DFT results

* a-InGaZnO₄ (low density, 5.53 g/cc), In atom (bonded to 5 O; to 6 O without the defect; 3.11 Å from the defect) at interstitial H (charge +1; as a hydroxyl; nearest metals In at 2.6 Å, In at 2.7 Å, Zn at 2.8 Å, Zn at 3.0 Å and In at 3.1 Å): DFT (r2SCAN) (remark: not checked against measurements; a learned potential made the glass; without the cell's charged background, about 0.2 eV higher per unit of positive charge; with the core hole its sign may differ) initial-state ΔBE(In 1s) vs. the In mean in the defect-free film 0.16 eV, initial-state indium 1s core-electron binding energy minus that of the same atom without the defect 0.25 eV